First-principles data

Ge(111), with one H on each top Ge atom, after adsorbing 2.4 HCl per nm², reaction HCl(g) → HCl(surface, split or whole), 1.25 nm² cell; rev-vdW-DF2//r2SCAN+rVV10 (remark: r2SCAN+rVV10 missed its lab check on metals; a rebuilt layer, which a real surface needn't reach); integral reaction energy at this coverage, averaged from zero coverage: -0.22 eV; mean differential reaction energy over the coverage step from 1.6 per nm² to this coverage: -0.38 eV